First-principles data

HSE06 ΔSCF on r2SCAN+rVV10 geometries predicts that an Al atom (bonded to 3 Cl, and to O of the surface) of intact adsorbed AlCl3 on SiO2(101) (α-cristobalite, single SiOH: 4.9 nm⁻²) (coverage 0.61 × 10¹⁴ cm⁻²) (remark: its lab check passed, but had no case like this; its calibration, in a metal, may not carry over) has a core-level Al 2p3/2 binding energy (from the vacuum level of the adsorbate-free surface, calibrated to one measured line) of 81.03 eV.